{"compound": "amorphous HfO2 with 6.7 OH per nm²", "system": "N atom (bonded to 2 C and Al; accepting an H bond from O) of intact adsorbed Al(NMe2)3, coverage 0.84 per nm²", "method": "HSE06 ΔSCF on r2SCAN+rVV10 geometries", "remark": "not checked against measurements; one small patch, and a learned potential made the glass; at best metastable, as a reacted form is lower", "N 1s core-level shift vs. N bonded to 2 C and Al in gaseous tris(dimethylamido)aluminum [eV]": -0.53}
{"compound": "(101) face of alpha-cristobalite SiO2 carrying 4.9 hydroxyls per square nanometre as single silanols", "system": "N atom (in C2H7NOSb; bonded to 2 C and Sb; accepting an H bond from O) of the adsorbed product of the step O-Sb(NMe2)2* + H2O → O-Sb(NMe2)(OH)* + HNMe2 (earlier: Sb(NMe2)3 binds at O-H and loses NMe2 as HNMe2), surface coverage 0.61 nm⁻²", "method": "r2SCAN ΔSCF on r2SCAN+rVV10 geometries", "remark": "not checked against measurements; the product may have lower forms; less sure, as electrons probably drifted into a level that the hole pulls down", "core-level N 1s binding-energy shift (relative to N bonded to 2 C and Sb in gaseous Sb(NMe2)3) [eV]": 1.27, "final-state (screening) part of the N 1s shift (relative to N bonded to 2 C and Sb in gaseous Sb(NMe2)3) [eV]": -0.42}